DFT results

compound & symmetry & theory & compression modulus [GPa] \\
\hline
Mn₂CoNi intermetallic & I4̄m2, #119 & MEAM (force field) & 164 \\